{"compound": "Cu3PdLa2Sb4", "space_group": "No. 115", "system": "Sb-121 Moessbauer spectrometry", "method": "r2SCAN", "average isomer shift relative to InSb [mm/s]": 0.57}
{"compound": "Y4Sb2PSe", "space_group": "No. 10", "system": "Sb-121 Moessbauer spectrometry", "method": "r2SCAN+rVV10", "average isomer shift relative to InSb [mm/s]": 1.57}
{"compound": "Yb8Ge3Sb5", "space_group": "No. 139", "system": "Sb-121 Moessbauer spectrometry", "method": "r2SCAN+rVV10", "average isomer shift relative to InSb [mm/s]": 1.31}
{"compound": "ScZr3Sb2", "space_group": "I4mm", "system": "121Sb Mössbauer spectrum", "method": "r2SCAN", "average isomer shift relative to InSb [mm/s]": 2.26}
{"compound": "TaNi2Sb2", "space_group": "Pnma", "system": "121Sb Mössbauer spectrum", "method": "r2SCAN+rVV10", "average isomer shift relative to InSb [mm/s]": -2.20}
{"compound": "Fr2Sb3", "space_group": "No. 69", "system": "Sb-121 Moessbauer spectrometry", "method": "r2SCAN+rVV10", "average isomer shift relative to InSb [mm/s]": -1.01}
{"compound": "FeSb2O3Br2", "space_group": "No. 2", "system": "Sb-121 Moessbauer spectrometry", "method": "r2SCAN+rVV10", "average isomer shift relative to InSb [mm/s]": -4.77}
{"compound": "Sr3Cu2Cd2Sb4", "space_group": "P-3m1", "system": "121Sb Mössbauer spectrum", "method": "r2SCAN+rVV10", "average isomer shift relative to InSb [mm/s]": 1.46}
{"compound": "Ba3Sb2O6", "space_group": "No. 2", "system": "Sb-121 Moessbauer spectrometry", "method": "r2SCAN", "average isomer shift relative to InSb [mm/s]": -0.06}
{"compound": "Ru2VNbSb2", "space_group": "No. 6", "system": "Sb-121 Moessbauer spectrometry", "method": "r2SCAN", "average isomer shift relative to InSb [mm/s]": 2.80}
{"compound": "BiRh4Sr2Sb3", "space_group": "No. 115", "system": "Sb-121 Moessbauer spectrometry", "method": "r2SCAN", "average isomer shift relative to InSb [mm/s]": 1.45}
{"compound": "In3Sb5O12", "space_group": "No. 217", "system": "Sb-121 Moessbauer spectrometry", "method": "r2SCAN", "average isomer shift relative to InSb [mm/s]": -2.72}
{"compound": "Ni3La4Sb8", "space_group": "No. 121", "system": "Sb-121 Moessbauer spectrometry", "method": "r2SCAN+rVV10", "average isomer shift relative to InSb [mm/s]": 0.06}
{"compound": "CuRhBa2Sb2", "space_group": "No. 187", "system": "Sb-121 Moessbauer spectrometry", "method": "r2SCAN+rVV10", "average isomer shift relative to InSb [mm/s]": 1.50}
{"compound": "MoSb2S", "space_group": "No. 12", "system": "Sb-121 Moessbauer spectrometry", "method": "r2SCAN", "average isomer shift relative to InSb [mm/s]": -1.66}
{"compound": "CuPd4La2Sb3", "space_group": "No. 115", "system": "Sb-121 Moessbauer spectrometry", "method": "r2SCAN", "average isomer shift relative to InSb [mm/s]": 1.86}